Calculated properties

When a surface Ti atom (bonded to 5 O, and to I of the adsorbate; 0.6 Å below the adsorbate-free surface's top heavy atom) beside reacted SiH2I2 (split into H2ISi (on O and Ti) and I (on Ti)) on bare TiO2 anatase (101) surface (adsorbed at an areal density of 0.86/nm²) is calculated with r2SCAN on r2SCAN+rVV10 geometries (remark: other products may be lower), the Q_Bader of Ti (ground state) is 2.23 e and the net Bader charge of the core-ionized titanium atom, core-hole charge included is 1.97 e.

We ran r2SCAN on r2SCAN+rVV10 geometries on a surface Ti atom (bonded to 8 Si, and to Cl and Si of the adsorbate; level with the adsorbate-free surface's top heavy atom; one of 2 alike) beside intact adsorbed SiCl2 on bare TiSi2 (001) substrate (C54 phase) (adsorbed at an areal density of 0.64/nm²) (remark: the thin slab distorts; the surface is metastable, as it has a lower form; at best metastable, as a reacted form is lower) and found that its Q_Bader of Ti (ground state) is 1.26 e and its net Bader charge of the core-ionized titanium atom, core-hole charge included is 0.86 e.

When a surface Ti atom (bonded to 5 N, and to I of the adsorbate; 0.1 Å below the adsorbate-free surface's top heavy atom; one of 2 alike) beside the adsorbed product of the step SiH2I2 → SiH2I* + I* on bare TiN (100) substrate (adsorbed at an areal density of 0.86/nm²) is calculated with r2SCAN on r2SCAN+rVV10 geometries (remark: the program warned about the relaxation's electronic state; the product may have lower forms), the Q_Bader of Ti (ground state) is 1.85 e, the net Bader charge of the core-ionized titanium atom, core-hole charge included is 1.47 e and the range (max − min) of Ti 2p3/2 shifts over like atoms in the initial-state approximation is 0.13 eV.

When Ti migration by the vacancy mechanism in RuAl (Pm-3m) (starting from Ti on Ru's site and a vacancy of Ru, whose lowest pair has Ti moved to Al's site) is calculated with r2SCAN, the q_Bader(Ti) at the transition state is 1.32 e, the local magnetic moment on Ti in the transition state is 0 μB, the saddle-point relaxation volume is 7.8 Å3, the shortest Ti–Ru separation in the transition-state geometry is 2.35 Å and the shortest Ti–Al separation in the transition-state geometry is 2.77 Å.

We ran r2SCAN on r2SCAN+rVV10 geometries on a surface Ti atom (bonded to 9 Ti, and to O of the adsorbate; level with the adsorbate-free surface's top heavy atom) beside reacted EtOH (split into C2H5O (on Ti) and H (on Ti)) on bare Ti(0001) (coverage 0.84 per nm²) (remark: other products may be lower) and found that its Q_Bader of Ti (ground state) is 0.09 e and its net Bader charge of the core-ionized titanium atom, core-hole charge included is -0.56 e.

We ran r2SCAN on C on O's site next to Ti on Ga's site in beta-Ga2O3 (C2/m) (charge +1, on the O site with 3 Ga at 1.84 to 1.94 Å and the Ga site with 6 O at 1.94 to 2.07 Å, atom: Ti with 5 O at 1.90 to 2.14 Å and 1 C at 2.04 Å, part of the defect) and found that its QTAIM atomic charge of Ti in the ground state is 2.20 e.

We ran r2SCAN on interstitial titanium diffusion in HfB2 (P6/mmm) and found that its q_Bader(Ti) at the transition state is 0.72 e, its local magnetic moment on Ti in the transition state is 0 μB, its saddle-point relaxation volume is 24.4 Å3, its shortest Ti–B separation in the transition-state geometry is 1.92 Å and its shortest Ti–Hf separation in the transition-state geometry is 1.94 Å.

When a Ti atom (bonded to 1 O at 2.01 Å and 5 N at 2.05 to 2.14 Å; bonded to the added O; in the electrode's outer plane) at interstitial O (1.9 Å into the amorphous HfO2 from the electrode's outer plane) in a stack of amorphous HfO2 capacitor with TiN(001) electrodes is calculated with r2SCAN (remark: one small model of the interface; the stack has a lower, rebuilt form; includes a wider rearrangement of the stack; atoms move off their sites), the topological (Bader) charge of Ti in the ground state is 1.89 e.